Fr₂LiCeBr₆ (Fm3̄m) was studied in r2SCAN+U, where its mean phonon frequency ⟨ω⟩ for Fr atoms equals 33 1/cm, its mean phonon frequency ⟨ω⟩ for Li atoms equals 184 1/cm, its mean phonon frequency ⟨ω⟩ for Ce atoms equals 114 1/cm and its mean phonon frequency ⟨ω⟩ for Br atoms equals 80 1/cm.
Bi₂Se₂S (R3m) was studied in r2SCAN and r2SCAN+rVV10, where its ordinary refractive index equals 4.053 and its n (E ∥ c) equals 3.131.